- ScPtAl (P63/mmc, #194): r²SCAN net magnetic moment 0.00 μB per atom
- K2PdP2 (Cmcm, #63): r2SCAN+rVV10 net magnetic moment 0.13 μB per atom
- Ni2TeSe3 (P21): r²SCAN net magnetic moment 0.01 μB per atom
- MnPd3Be (Pm-3m): r²SCAN net magnetic moment 0.00 μB per atom
- Fr2CsYBr6 (I4/m, #87): r2SCAN+rVV10 net magnetic moment 0.00 μB per atom
- NaHgCl3 (I4mm): r2SCAN+rVV10 net magnetic moment 0.00 μB per atom
- In2ZrBr6 (Fm-3m, #225): rev-vdW-DF2 net magnetic moment 0.00 μB per atom
- TiSi2-type RuAl2: PBE net magnetic moment 0.00 μB per atom
- Rb2Fe3Te4 (Ibam, #72): r2SCAN+rVV10 net magnetic moment 0.00 μB per atom
- CsRe2P2 (I4/mmm, #139): r²SCAN net magnetic moment 0.11 μB per atom
- ZnAl3ZrN5 (R3m, #160): HSE06 net magnetic moment 0.00 μB per atom
- ZrIrSn (P-62m, #189): PBE net magnetic moment 0.00 μB per atom
- ScHf2Hg2 (I4/mmm, #139): r²SCAN net magnetic moment 0.06 μB per atom
- Co2Si5O12 (P222, #16): r2SCAN+U net magnetic moment 0.00 μB per atom
- LaRuNH2 (P4/mmm, #123): r²SCAN net magnetic moment 0.00 μB per atom
- NaFeGaF6 (P42nm, #102): r²SCAN (remark: the magnetic order is undecided) net magnetic moment 0.44 μB per atom
- potassium gallium sulfate (P-3, #147): HSE06 net magnetic moment 0.00 μB per atom
- NaFe2F6 (P42nm): r2SCAN+U net magnetic moment 0.11 μB per atom
- ordered In0.5Al0.5Sb (P-4m2, #115): r²SCAN net magnetic moment 0.00 μB per atom
- rhombohedral potassium hexafluoroarsenate: HSE06 net magnetic moment 0.00 μB per atom
- PtCuBe2 (P4/mmm): r²SCAN net magnetic moment 0.00 μB per atom
- PaRu2OsB (P4/mmm, #123): r²SCAN net magnetic moment 0.00 μB per atom
- Li2InSb (Fm-3m, #225): r2SCAN+rVV10 net magnetic moment 0.00 μB per atom
- CrB-type yttrium monosilicide: r²SCAN net magnetic moment 0.00 μB per atom